- aluminum monoxycarbide (I-42d, no. 122): PBEsol lowest optical phonon at the zone centre (negative if imaginary) 264.6 cm⁻¹, mean electronic relative permittivity 5.713, long-wavelength refractive index (mean over directions) 2.390, birefringence (extraordinary less ordinary index) -0.041; vs measured: Al2CO (hexagonal, P63mc): refractive index 2.16 (at 589 nm, along c)
- LiFeSn2O6 (C2/c, no. 15): PET-OMat-S (machine-learned potential) (remark: not the ground state) lowest optical phonon at the zone centre (negative if imaginary) 91.66 cm⁻¹
- Hf4InC2As (P-6m2, no. 187): PET-MAD-S 1.6 (machine-learned potential) lowest optical phonon at the zone centre (negative if imaginary) 57.88 cm⁻¹
- Co2PtPd (P4/nmm, no. 129): PBEsol lowest optical phonon at the zone centre (negative if imaginary) 59.50 cm⁻¹